Simulation summary

Within PBE, Au3AlGa2Te6 (Cm) (remark: doubtful: it includes the strain energy of another functional's geometry) is found to have an E_mix (ref. AuGaTe2 and AuAlTe2, both R3m) of -2.220 meV per atom.